Task: estimate the GGA-PBEsol result for a neutral Ni vacancy (site 2 of 3) in Ni3Cu (space group I4/mmm) (32-atom cell).
Answer: density of electronic states g(E) within roughly 0.4 eV on either side of the Fermi level 1.471 states/eV per atom, spin polarization near the Fermi level -48.37 %, total magnetization of the cell 11.66 Bohr magnetons and largest on-site spin moment 0.620 Bohr magnetons

Q: What does r2SCAN+D3(BJ)+SOC give for the point defect Bi_Cu in güggenite (MgCu2O3) (6.25% Bi-doped)?
A: The density of electronic states g(E) within roughly 0.4 eV on either side of the Fermi level is 0.393 states/eV per atom.

Task: estimate the r²SCAN result for the point defect Cu_Ir in D019 WIr3 (space group P6_3/mmc) (1/18 substitution).
Answer: density of electronic states g(E) within roughly 0.4 eV on either side of the Fermi level 0.549 states/eV per atom

Task: estimate the GGA-PBEsol result for Fe substituting for Ni in GdNi2O4 (space group I41/a) (1 in 8).
Answer: density of electronic states g(E) within roughly 0.4 eV on either side of the Fermi level 0.572 states/eV per atom, spin polarization near the Fermi level -39.73 %, total magnetization of the cell 34 Bohr magnetons and largest on-site spin moment 6.870 Bohr magnetons

Task: estimate the GGA-PBEsol result for a neutral Se vacancy in MnNiSe2 (space group P-3m1) (36-atom cell).
Answer: density of electronic states g(E) within roughly 0.4 eV on either side of the Fermi level 0.573 states/eV per atom, spin polarization near the Fermi level 12.56 %, total magnetization of the cell 28.59 Bohr magnetons and largest on-site spin moment 3.592 Bohr magnetons

Q: What does TM give for Mg2RuIn (space group Cmcm)?
A: The density of electronic states g(E) within roughly 0.4 eV on either side of the Fermi level is 0.567 states/eV per atom.

Task: estimate the HSEsol result for the point defect Va_Ge⁰ (site 2 of 3) in Ca2Pt3NiGe4 (space group P-4m2) (calculated in a cell of 30 atoms).
Answer: density of electronic states g(E) within roughly 0.4 eV on either side of the Fermi level 0.428 states/eV per atom

Q: What does LDA give for ZrAu2Al (space group Fm-3m)?
A: The density of electronic states g(E) within roughly 0.4 eV on either side of the Fermi level is 0.369 states/eV per atom.

Task: estimate the GAM result for TiMoGe4 (space group C2/m).
Answer: density of electronic states g(E) within roughly 0.4 eV on either side of the Fermi level 0.375 states/eV per atom

Q: What does r²SCAN give for Ir3Co4 (space group R3m)?
A: The density of electronic states g(E) within roughly 0.4 eV on either side of the Fermi level is 1.018 states/eV per atom, the spin polarization near the Fermi level is -39.01 % and the largest on-site spin moment is 1.992 Bohr magnetons.

Task: estimate the mBEEF result for the point defect Va_Se⁰ in MnHgSe2 (space group P6_3/mmc) (calculated in a cell of 32 atoms).
Answer: density of electronic states g(E) within roughly 0.4 eV on either side of the Fermi level 0.210 states/eV per atom, spin polarization near the Fermi level 60.10 %, total magnetization of the cell 26 Bohr magnetons and largest on-site spin moment 3.838 Bohr magnetons

Task: estimate the HSE12s result for the point defect Va_Pd⁰ in ScPdGa4 (space group P2_1/m) (calculated in a cell of 24 atoms).
Answer: density of electronic states g(E) within roughly 0.4 eV on either side of the Fermi level 0.267 states/eV per atom

Task: estimate the LDA result for the point defect Va_Cu⁰ in Ca2Pt3Cu (space group R-3m) (calculated in a cell of 24 atoms).
Answer: density of electronic states g(E) within roughly 0.4 eV on either side of the Fermi level 0.506 states/eV per atom

Task: estimate the r2SCAN+SOC result for ordered Hf0.5Zr0.5Ir3 (space group P4/mmm).
Answer: density of electronic states g(E) within roughly 0.4 eV on either side of the Fermi level 0.689 states/eV per atom

Task: estimate the GGA-PBEsol result for Sc2Pt4AlSi3 (space group P-4m2).
Answer: density of electronic states g(E) within roughly 0.4 eV on either side of the Fermi level 0.517 states/eV per atom

Task: estimate the LDA result for W substituting for Nb in beta-Nb2C (space group P-31m) (1 in 18).
Answer: density of electronic states g(E) within roughly 0.4 eV on either side of the Fermi level 0.462 states/eV per atom